First-principles data

* 4H-silicon carbide, Cl_{C}–V_{Si} center, 4H polytype, charge 0, spin 1/2, on the hexagonal site of C and the quasi-cubic site of Si, about C1 symmetry, nucleus: C with 3 Si at 1.83 to 1.84 Å, with the most spin: HSE carbon-13 contact hyperfine coupling 99.2 MHz, anisotropic ¹³C HFC A_aniso (A∥ = A_iso + 2A_aniso) 55.9 MHz, Voronoi atomic spin population ρ 0.639 electrons, atomic s spin population ρs (PAW sphere) 0.025 electrons, p-projected spin magnetization within the atom's PAW sphere 0.317 electrons